Calculated properties

Formula  Theory  Shortest bond from adsorbate Ta to surface N [Å]  Shortest bond from adsorbate Ta to surface Ta [Å]  Shortest bond from adsorbate H to surface Ta [Å]  Longest Ta-C bond length within the adsorbate [Å]  Longest C-C bond length within the adsorbate [Å]  Longest Ta-H bond length within the adsorbate [Å]
TaH2Cp adsorbed on N-terminated ε-TaN(10-11)  rev-vdW-DF2  2.12  2.89  1.90  2.43  1.43  1.89